DFT results

According to LDA, a neutral Zr vacancy in PbRu2ZrO6 (R3) (40-atom cell) has a density of electronic states g(E) within roughly 0.4 eV on either side of the Fermi level of 0.702 states/eV per atom, a spin polarization ratio near the Fermi energy of -6.39 %, a M<sub>tot</sub> per cell of 3.763 μ_B and a highest spin moment of any atom of 0.747 μ_B.
At the HSE level, a neutral Al vacancy (site 2 of 3) in Cu2GaAl3 (P-4m2) (48-atom cell) shows a density of electronic states g(E) within roughly 0.4 eV on either side of the Fermi level of 0.289 states/eV per atom.
At the SCAN+rVV10 level, Cr4Al3 (I4/mmm) (remark: doubtful) shows a density of electronic states g(E) within roughly 0.4 eV on either side of the Fermi level of 0.329 states/eV per atom, a spin polarization ratio near the Fermi energy of 35.38 % and a highest spin moment of any atom of 2.009 μ_B.
According to HSE, S substituting for C (next to 4 Si) in GeSi5C2 (P3m1) (1 in 8) (remark: doubtful: the cell, or its vacuum, may be too small for this result) has a density of electronic states g(E) within roughly 0.4 eV on either side of the Fermi level of 0.071 states/eV per atom.
At the HISS level, a neutral Ca vacancy (11-fold site) in Ca9In4N (P-1) (28-atom cell) shows a density of electronic states g(E) within roughly 0.4 eV on either side of the Fermi level of 0.448 states/eV per atom.
At the WC level, Pd<sub>2</sub>Pt<sub>2</sub>MoCr (#25) shows a density of electronic states g(E) within roughly 0.4 eV on either side of the Fermi level of 0.831 states/eV per atom.
According to HSE, body-centered cubic Au has a density of electronic states g(E) within roughly 0.4 eV on either side of the Fermi level of 0.242 states/eV per atom.
At the vdW-DF2 level, Sn incorporated on the Nb sublattice (SnNb) in WC-type NbN (substitution level 1/18) shows a density of electronic states g(E) within roughly 0.4 eV on either side of the Fermi level of 0.278 states/eV per atom.
At the GGA-PBEsol level, Hf incorporated on the Ti sublattice (HfTi) in Ti<sub>2</sub>Te (#139) (substitution level 1/18) shows a density of electronic states g(E) within roughly 0.4 eV on either side of the Fermi level of 0.883 states/eV per atom.
At the OFR2 level, Sc<sub>4</sub>Te<sub>3</sub>S<sub>9</sub> (#8) shows a density of electronic states g(E) within roughly 0.4 eV on either side of the Fermi level of 0.194 states/eV per atom.
According to GGA-PBEsol, a neutral N antisite on the C site (NC) in Al<sub>2</sub>Ti<sub>5</sub>CN<sub>2</sub> (#166) (supercell of 40 atoms) has a density of electronic states g(E) within roughly 0.4 eV on either side of the Fermi level of 0.436 states/eV per atom.
At the BEEF-vdW level, Mn incorporated on the Ni sublattice (MnNi) in Al<sub>6</sub>Cu<sub>2</sub>AgNi (#156) (substitution level 1/4) shows a density of electronic states g(E) within roughly 0.4 eV on either side of the Fermi level of 0.249 states/eV per atom.
According to r²SCAN, Hg incorporated on the Zn sublattice (HgZn) in ZnPt<sub>3</sub>La<sub>4</sub> (#25) (substitution level 1/4) has a density of electronic states g(E) within roughly 0.4 eV on either side of the Fermi level of 0.767 states/eV per atom.
At the HSEsol level, W<sub>2</sub>K<sub>4</sub>OCl<sub>10</sub> (#69) (remark: doubtful: the cells may differ in a second way, such as a distortion that only some of them made, so their differences needn't come from the stated change) shows a density of electronic states g(E) within roughly 0.4 eV on either side of the Fermi level of 0.308 states/eV per atom.
According to HSE, a neutral Ti vacancy defect (VTi) in ZnNbTi<sub>2</sub> (#123) (supercell of 32 atoms) has a density of electronic states g(E) within roughly 0.4 eV on either side of the Fermi level of 0.766 states/eV per atom.
According to HSE12, Re incorporated on the Nb sublattice (ReNb) in RhNb (#123) (substitution level 1/16) has a density of electronic states g(E) within roughly 0.4 eV on either side of the Fermi level of 0.517 states/eV per atom.
At the v2-sregTM level, Y incorporated on the Sr sublattice (YSr) in Ag<sub>2</sub>CaSr (#123) (substitution level 1/8) shows a density of electronic states g(E) within roughly 0.4 eV on either side of the Fermi level of 0.688 states/eV per atom.
According to HISS, Pt<sub>2</sub>FeZr<sub>5</sub> (#55) has a density of electronic states g(E) within roughly 0.4 eV on either side of the Fermi level of 0.567 states/eV per atom.
At the HSE level, P incorporated on the Te sublattice (PTe) (site 1 of 2) in ZnY<sub>6</sub>Te<sub>3</sub>S<sub>2</sub> (#12) (substitution level 1/9) shows a density of electronic states g(E) within roughly 0.4 eV on either side of the Fermi level of 0.320 states/eV per atom.
At the vdW-DF3-opt1 level, Ta incorporated on the Ti sublattice (TaTi) in Ti<sub>2</sub>CaO<sub>4</sub> (#63) (substitution level 1/12) shows a density of electronic states g(E) within roughly 0.4 eV on either side of the Fermi level of 0.428 states/eV per atom.
At the SG4 level, Cr incorporated on the vanadium sublattice (Cr<sub>V</sub>) (8-fold site) in V<sub>5</sub>Si<sub>3</sub> (#193) (substitution level 1/20) shows a density of electronic states g(E) within roughly 0.4 eV on either side of the Fermi level of 0.950 states/eV per atom.
At the r²SCAN level, a neutral Nb antisite on the Ta site (NbTa) in Mo<sub>3</sub>Nb<sub>2</sub>Ta (#51) (supercell of 24 atoms) shows a density of electronic states g(E) within roughly 0.4 eV on either side of the Fermi level of 0.716 states/eV per atom.
At the HSE level, Au incorporated on the Ti sublattice (AuTi) in corundum-type Ti<sub>2</sub>O<sub>3</sub> (25% Au-doped) (remark: doubtful: the run may have ended in a false, metastable or unconverged electronic or spin state) shows a density of electronic states g(E) within roughly 0.4 eV on either side of the Fermi level of 0.317 states/eV per atom.
According to r2SCAN+rVV10, Mo<sub>4</sub>CrTaC<sub>4</sub> (#10) has a density of electronic states g(E) within roughly 0.4 eV on either side of the Fermi level of 0.550 states/eV per atom, a spin polarization ratio near the Fermi energy of 12.20 %, a highest spin moment of any atom of 2.106 μ_B and a ΔE<sub>mix</sub> vs. R-3m TaMo<sub>2</sub>C<sub>2</sub> and R-3m CrMo<sub>2</sub>C<sub>2</sub> of 16.04 meV per atom.
According to HSE, a substitutional Ta dopant (TaNb) (16-fold site) in Nb (#194) (substitution level 1/36) has a density of electronic states g(E) within roughly 0.4 eV on either side of the Fermi level of 0.613 states/eV per atom.
At the GGA-PBEsol level, P incorporated on the C sublattice (PC) (next to 3 Hf and 3 W) in TiWHf<sub>2</sub>C<sub>4</sub> (#160) (substitution level 1/16) shows a density of electronic states g(E) within roughly 0.4 eV on either side of the Fermi level of 0.194 states/eV per atom.
According to GGA-PBEsol, a neutral Co vacancy (next to 6 Co and 8 Ga) in RhCo4Ga5 (P4/mmm) (40-atom cell) has a density of electronic states g(E) within roughly 0.4 eV on either side of the Fermi level of 0.523 states/eV per atom, a spin polarization ratio near the Fermi energy of 4.74 % and a highest spin moment of any atom of 0.435 μ_B.
At the r²SCAN level, a neutral Ni vacancy defect (VNi) in NiMo<sub>7</sub> (#229) (supercell of 32 atoms) (remark: doubtful: the average over energy may be far from the value at the Fermi level itself, and can even change the other way) shows a density of electronic states g(E) within roughly 0.4 eV on either side of the Fermi level of 0.823 states/eV per atom.
According to OFR2, ZnFr<sub>2</sub>F<sub>5</sub> (#123) has a density of electronic states g(E) within roughly 0.4 eV on either side of the Fermi level of 0.615 states/eV per atom.
According to GGA-PBEsol, a neutral Ti vacancy (next to 6 Al and 6 Ti) in Ti2Al (P-62m) (36-atom cell) has a density of electronic states g(E) within roughly 0.4 eV on either side of the Fermi level of 0.982 states/eV per atom.
At the r²SCAN level, Be incorporated on the Si sublattice (BeSi) (next to 4 Hf and 4 Si) in HfSi<sub>2</sub> (#15) (substitution level 1/20) shows a density of electronic states g(E) within roughly 0.4 eV on either side of the Fermi level of 0.188 states/eV per atom.
At the rSCAN level, Ag incorporated on the Ir sublattice (AgIr) (site 1 of 4) in Ir<sub>9</sub>Ti<sub>2</sub>Sc (#123) (11.1% Ag-doped) shows a density of electronic states g(E) within roughly 0.4 eV on either side of the Fermi level of 0.742 states/eV per atom.